Calculated properties

r²SCAN+rVV10 gives Ag3SnTe3 (R-3) a barycentre of the filled part of the Te 5s band referenced to the Fermi energy of -11.21 eV, a number of 5p electrons per tellurium atom in filled states of 4.5 and a barycentre of the filled part of the Te 5p band referenced to the Fermi energy of -2.63 eV.